Calculated properties

Compound; Symmetry; Case; Method; Remark; Result
CH₃OH(a) → CH₃(a) + OH(a) on Rh(211) precovered with 9.4 × 10¹⁴ CO/cm²; -; surface cell area 1.07 nm²; harmonic transition-state theory on rev-vdW-DF2; this method missed its lab check on clean surfaces' barriers; "200 °C forward rate constant, log10(k/s⁻¹) -7.4; 300 °C forward rate constant, log10(k/s⁻¹) -3.9; 400 °C forward rate constant, log10(k/s⁻¹) -1.4; log10 of the reactive sticking coefficient at 300 °C, neglecting site blocking by the layer -14.7"
gallium(III) nitride; -; Be–vacancy defect pair (Be_{Ga}–V_{N}), charge +2, atom: Be with 3 N at 1.69 to 1.70 Å, part of the defect; r²SCAN; -; net Bader charge on Be in the ground state 1.69 e
monoclinic ZrO2; P21/c; Ga on Zr's site next to Ge on Zr's site, charge 0, spin 1/2, about C1 symmetry, nucleus: Ge with 6 O at 1.87 to 2.00 Å, part of the defect, 1.88 Å from the atom with the most spin; r²SCAN on HSE06 geometries; "a lower, rearranged state exists; the isotropic part lacks core polarization"; "a_iso(⁷³Ge) 11.0 MHz; ⁷³Ge dipolar hyperfine constant T (A∥ = a_iso + 2T) 0.27 MHz"
beta-Ga2O3; C2/m; Li on Ga's site next to a vacancy of O, on the O site with 3 Ga neighbours at a mean 1.91 Å and the Ga site with 6 O neighbours at a mean 2.00 Å, net spin 1 μB at charge -1 and 0 μB at charge -2, in a metastable form at charge -2; HSE; one charge is never the lowest (negative U); "trap level Et − Ev (1-/2-) 3.51 eV; trap depth Ec − Et (1-/2-) 0.70 eV"
α-cristobalite SiO₂(101) with a single-silanol surface concentration of 4.9 × 10¹⁴ cm⁻²; -; "reaction O-Ti(C5H5)(NMe2)2* + NH3 → O-Ti(C5H5)(NH2)(NMe2)* + HNMe2 (co-reactant's ligand exchange; following O-H* + TiCp(NMe2)3 → O-Ti(C5H5)(NMe2)2* + HNMe2; the grafted Ti is bonded to one O of the surface), 1.63 nm² supercell"; transition-state theory on rev-vdW-DF2//r²SCAN+rVV10; "r2SCAN+rVV10 missed its lab check on barriers; a higher saddle may lie on the way"; "base-10 logarithm of the forward reaction rate (s⁻¹ per vacant site) for the gaseous reactant at 1 Torr and 100 °C -2.3; base-10 logarithm of the forward reaction rate (s⁻¹ per vacant site) for the gaseous reactant at 1 Torr and 200 °C -1.6; base-10 logarithm of the forward reaction rate (s⁻¹ per vacant site) for the gaseous reactant at 1 Torr and 300 °C -1.1; base-10 logarithm of the forward reaction rate (s⁻¹ per vacant site) for the gaseous reactant at 1 Torr and 400 °C -0.7; log10(kf/s⁻¹) at 100 °C starting from the adsorbed pre-reaction complex -0.7; log10(kf/s⁻¹) at 200 °C starting from the adsorbed pre-reaction complex 1.8"
Si(110) covered with hydrogen except at the reacting site; -; "band of the Si-H stretch of SiH bonded to three Si (the higher in wavenumber of 2 such; one mode per cell) at the reacting site after the step H2O(g) → OH* + H* (at two bonded surface atoms (bare Si and bare Si)), cell area 1.3 nm²"; GGA-PBEsol; "not checked against measurements; the product may have lower forms; rough, from few k-points"; infrared band strength per cell, summed over the two in-plane axes 72 km/mol
zinc-blende aluminium phosphide; -; Mg interstitial (Mgᵢ), q = +2, defect density 1×10²⁰ cm⁻³, RTA at 300 K, without phonon-carrier scattering; PBEsol (partly with r²SCAN force constants) + T-matrix and Boltzmann transport; "the same calculation in r2SCAN missed its lab check on dopants that give free carriers; the defect's scattering is probably a little low"; "cut-off frequency below which phonon modes account for 50% of the lattice heat conduction 2.1 THz; phonon MFP at 50% thermal conductivity accumulation 420 nm"
H-covered (0001) surface of InN; -; "reaction Ga(CH3)3(g) + H* → Ga(CH3)2* + CH4(g) (exchange with a surface group; the molecule's C atom bonds to the surface group's H atom, and the rest of the molecule stays on the surface) at a surface In atom, H-covered to 0.75 monolayer, 1.30 nm² periodic surface cell"; r²SCAN+rVV10; -; "transition-state interatomic distance of the C–H bond made in the reaction 1.66 Å; d(Ga–C) at the TS (bond cleaved) 2.15 Å; d(In–H) at the TS (bond cleaved) 2.18 Å; lower bound on ν‡ (imaginary mode, absolute value) 1086 cm^-1"
a shorted capacitor of polar (Pca21) ZrO2 (111) between Ru(0001) electrodes; -; 6 cation planes thick, hcp Ru strained to fit the film, abrupt single-domain model, polarization counted from cubic fluorite, with 1/2 O removed for each outermost cation at its top interface, polarized toward the top interface; PBEsol on r²SCAN+rVV10 geometries; not checked against measurements; through-thickness electric field in the film (positive along P, negative against it) -0.8 MV/cm
In_Mg-doped MgZnO₂ (Pmc21) at 6.25% site fraction, 1.3×10²¹ In/cm³; -; ordered alloy, neutral dopants in a periodic supercell, undoped r2SCAN lattice parameters, without SOC; TASK on r²SCAN geometries; "not checked against measurements; the Fermi level is uncertain"; EF − EC 0.832 eV
near-interface Zn_Si in an a-SiO₂/a-InGaZnO₄ stack; -; d = 1.0 Å from interface 1 into a-SiO₂, local coordination 4 × O; HSE; "one site in one model; not converged with the cell's size; this method missed its lab check"; effective correlation energy U (negative for negative-U behavior), charge state -1 0.57 eV
bare TiC(100); -; ordered monolayer of the thiol C12H26S (R-SH → RS* + ½ H2, R = dodecyl), 3.57 molecules per nm², 1 per cell; rev-vdW-DF2; "this kind of calculation missed its lab check; such changes were mostly too negative"; work-function modification Δϕ due to the coating -1.80 eV
BN; F-43m; Fe on B's site, charge -1, spin 2, about D2d symmetry, nucleus: N with 3 B at 1.50 to 1.51 Å and 1 Fe at 1.84 Å, 1.84 Å from the atom with the most spin, mean of 4 alike; HSE; -; "a_iso(¹⁴N) 0.35 MHz; ¹⁴N anisotropic hyperfine constant b (A∥ = a + 2b) 1.09 MHz; quadrupolar coupling constant CQ for nitrogen-14 -2.47 MHz; nuclear quadrupole coupling asymmetry η 0.07; Voronoi spin population of the atom 0.083 electrons; s-orbital spin population in the atom's PAW sphere 0.001 electrons"
amorphous SiOₓ with x = 1.75 (modelled as Si40O70); -; reaction Si-O + H2 → Si-H + H-O of one molecule with one Si-O bond, at one 1.65 Å bond picked for a low transition state, with the attacked Si bonded to 2 O and 2 Si, and the leaving O to 2 Si at an angle of 146° to the bond; PBE0-D3(BJ) on r²SCAN+rVV10 geometries; the glass is a bond-switching model; "calculated zone-center band gap of the bare supercell before adding the molecule 6.37 eV; calculated Γ–Γ gap of the periodic cell at the reactant-complex geometry 6.37 eV; calculated zone-centre energy gap of the cell at the reaction's saddle point 6.48 eV; calculated zone-centre energy gap of the cell at the product geometry 6.89 eV"
w-Al₀.₆₇Sc₀.₃₃N(0001) capacitor (Pt(111) electrodes, shorted, V = 0); -; 8 cation planes thick, ordered alloy with zigzag chains of the rarer cation, fcc Pt strained to fit the film, abrupt single-domain model, with Ti in place of the metal of the electrode's first plane at its top interface; r²SCAN+rVV10; "not checked against measurements; an electrode reconstructed"; "polarisation-induced change in mean electron barrier Δφn (both interfaces, up state minus down state) -0.13 eV; energy asymmetry between the polar states, E(Pup) − E(P_down) 2.85 J/m²; top-electrode voltage that equalises the energies of the two polarisation states (to first order) -1.31 V"
added carbon atom in amorphous Ti₄₇N₃₃O₂₀; -; one simulation cell, top saddle of the lowest-energy percolating diffusion path, with N at 1.38 Å and Ti at 1.97, 1.98, 2.02 Å, ZPE neglected; r²SCAN; "not checked against measurements; a most stable site has a host atom moved to another place, and a lower one may have been missed; an unconverged hop may be higher; for H in metallic glasses such barriers are mostly above the measured ones; a learned potential made the glass"; activation energy for diffusion 4.50 eV